DFT results

* monoclinic CoInO3 (space group P21/m, monoclinic): r2SCAN+U density 6.63 g/cm³, energy above competing phases 70 meV/atom
* orthorhombic ThSnS3 (space group Pnma, orthorhombic): r2SCAN+rVV10 formation energy -1.5 eV per atom
* orthorhombic rubidium metazirconate (space group Cmcm, orthorhombic): DFT-r2SCAN mean surface energy of the equilibrium shape 0.20 J/m², share of the equilibrium shape on its main form of face 57 %, flatness of the equilibrium shape 2.74, elongation of the equilibrium shape 1.14, sphericity of the equilibrium shape 0.72, formation energy of a 5 nm particle -2.508 eV per atom
* GaAs with 30% AlAs, doped with 10^20.7 cm⁻³ Mg, grown at 900 °C with anion share 0.75 and 10^−1 bar of hydrogen, annealed at 400 °C: VASP (PBEsol with hybrid band edges) log10 of the holes per cm³ 19.05, acceptor level 0.0315 eV, log10 of the compensating charge per cm³ 20.22, supersaturation 0.374 eV
* WSe2 doped to 10^19.6 cm⁻³ with niobium, grown at 900 °C in 10^−3.5 bar of hydrogen with the anion chemical potential a fraction 0.3 of the way from the anion-poor to the anion-rich limit, and subsequently annealed at 425 °C: HSE06 defect energies with mass action (remark: an upper limit) log10 of the compensating charge per cm³ 12
* tetragonal Zn3BeTe4 (space group I-42m, tetragonal): DFT-HSE06 net magnetic moment 0.0 μB per atom
* tetragonal Ho2NiPdSb2 (space group P-4m2, tetragonal), spin-restricted: DFT-r2SCAN density 9.47 g/cm³, states at Fermi level 0.205 per eV per atom
* tetragonal ScIrBi (space group I4mm, tetragonal): r2SCAN+rVV10 largest atomic moment 0.14 μB, magnetisation 0.01 T, size of the spin polarisation at Fermi level 1 %, lead of parallel spins over the best other order 4 meV per magnetic atom